DFT results

Compound & Symmetry & expt. & Functional & Heat of formation [eV atom⁻¹] \\
\hline
TaNiGe & Pnma, No. 62 & - & r2SCAN meta-GGA & -0.5 \\
Th$_2$Cu$_2$In & Cmmm, No. 65 & - & r2SCAN meta-GGA & -0.3 \\
Bi$_2$O$_2$(SO$_3$) & P1, No. 1 & - & r2SCAN+rVV10 & -1.4 \\
AcNbO$_4$ & I4$_1$/a, No. 88 & - & r2SCAN+rVV10 & -3.5 \\
C$_5$H$_3$O$_5$N$_3$ & Pna2$_1$, No. 33 & - & r2SCAN+rVV10 & -0.2 \\
TlCu$_7$Ge$_8$O$_8$N$_8$ & Cm, No. 8 & - & r2SCANh & -0.6 \\
rock salt MnO & Fm$\bar{3}$m, No. 225 & formation enthalpy = -385 kJ/mol (cubic, 298 K) & HSE06 hybrid DFT & -1.9 \\
AgSbTe & C2/m, No. 12 & - & r2SCAN meta-GGA & 0.0 \\